Calculated properties

| compound | space group | method | result |
|---|---|---|---|
| NaAuTe | P6₃/mmc, No. 194 | r²SCAN+rVV10 | plasmonic quality factor −ε1/ε2 at 633 nm 0.00; reflectance at 633 nm 27 %; visible light transmission (VLT) at 10 nm film thickness 59 %; polarization-dependent reflectance difference (633 nm) 9 points; imaginary part of the interband dielectric function averaged over 800–2500 nm 8.3; volume-normalized absorption cross-section of a small spherical particle in water, averaged over λ = 700–1350 nm 4.5 μm² per μm³ |
| corundum-type dititanium trioxide | R3̄c, No. 167 | r²SCAN+rVV10 | plasmonic quality factor −ε1/ε2 at 633 nm 0.51; reflectance at 633 nm 57 %; polarization-dependent reflectance difference (633 nm) 1 points; visible light transmission (VLT) at 10 nm film thickness 53 % |
| Ca₃Au₂Zn₂P₄ | P3̄m1, No. 164 | r²SCAN+rVV10 | plasmonic quality factor −ε1/ε2 at 633 nm 0.00; reflectance at 633 nm 38 % |
| BiAs (bismuth arsenide) | R3m, No. 160 | r2SCAN | plasmonic quality factor −ε1/ε2 at 633 nm 0.19; reflectance at 633 nm 75 %; polarization-dependent reflectance difference (633 nm) 5 points |
| ThTe₄ | P4/mcc, No. 124 | r2SCAN | plasmonic quality factor −ε1/ε2 at 633 nm 0.00; reflectance at 633 nm 41 %; visible light transmission (VLT) at 10 nm film thickness 26 % |
| AgCuO₂ | C2/m, No. 12 | r²SCAN+rVV10 | plasmonic quality factor −ε1/ε2 at 633 nm 0.00; reflectance at 633 nm 37 % |
| NbPdZn₂ | Fm3̄m, No. 225 | r2SCAN | plasmonic quality factor −ε1/ε2 at 633 nm 0.00; reflectance at 633 nm 53 %; visible light transmission (VLT) at 10 nm film thickness 25 %; median-to-maximum ratio of the plasma frequencies along the three principal axes 1 |
| Zr₂BCl₂ | P3̄m1, No. 164 | r²SCAN+D4 | plasmonic quality factor −ε1/ε2 at 633 nm 0.00; reflectance at 633 nm 36 %; flat-surface solar absorptance 62 % |
| SrZnSb₂ | Pnma, No. 62 | r²SCAN+rVV10 | plasmonic quality factor −ε1/ε2 at 633 nm 0.00; reflectance at 633 nm 40 %; visible light transmission (VLT) at 10 nm film thickness 41 %; polarization-dependent reflectance difference (633 nm) 6 points |
| SbTe | P3̄m1, No. 164 | r²SCAN+rVV10 | plasmonic quality factor −ε1/ε2 at 633 nm 0.14; reflectance at 633 nm 71 %; visible light transmission (VLT) at 10 nm film thickness 8 %; polarization-dependent reflectance difference (633 nm) 3 points; imaginary part of the interband dielectric function averaged over 800–2500 nm 39.5; volume-normalized absorption cross-section of a small spherical particle in water, averaged over λ = 700–1350 nm 1.7 μm² per μm³ |
| HfPtSi | Pnma | r2SCAN | plasmonic quality factor −ε1/ε2 at 633 nm 0.00; reflectance at 633 nm 53 %; visible light transmission (VLT) at 10 nm film thickness 21 % |
| ZrPtGe | Pnma, No. 62 | r2SCAN | plasmonic quality factor −ε1/ε2 at 633 nm 0.00; reflectance at 633 nm 54 %; visible light transmission (VLT) at 10 nm film thickness 22 %; polarization-dependent reflectance difference (633 nm) 3 points |
| ScZrTe₄I | Pmm2, No. 25 | r²SCAN+rVV10 | plasmonic quality factor −ε1/ε2 at 633 nm 0.00; reflectance at 633 nm 33 %; polarization-dependent reflectance difference (633 nm) 9 points |
| Ru2NbAl | Fm-3m | r2SCAN | plasmonic quality factor −ε1/ε2 at 633 nm 0.00; reflectance at 633 nm 53 %; visible light transmission (VLT) at 10 nm film thickness 13 %; polarization-dependent reflectance difference (633 nm) 0 points; imaginary part of the interband dielectric function averaged over 800–2500 nm 11.2; volume-normalized absorption cross-section of a small spherical particle in water, averaged over λ = 700–1350 nm 1.4 μm² per μm³ |
| BaRhSi | Pnma, No. 62 | r2SCAN | plasmonic quality factor −ε1/ε2 at 633 nm 0.00; reflectance at 633 nm 42 %; visible light transmission (VLT) at 10 nm film thickness 43 %; polarization-dependent reflectance difference (633 nm) 23 points; imaginary part of the interband dielectric function averaged over 800–2500 nm 20.4; volume-normalized absorption cross-section of a small spherical particle in water, averaged over λ = 700–1350 nm 6.8 μm² per μm³ |
| Tl₂NiSe₂ | Pbam, No. 55 | r²SCAN+rVV10 | plasmonic quality factor −ε1/ε2 at 633 nm 0.00; reflectance at 633 nm 41 % |